DFT results

Compound; Space group; Theory; Remark; Formation enthalpy [eV atom⁻¹]
CdHg4SeTe4; P1, no. 1; PET-MAD-S 1.6 (machine-learned potential); -; -0.30
Ca3Cu6As3Sb2P; P31m, no. 157; HSE; doubtful: it includes the strain energy of another functional's geometry; -0.41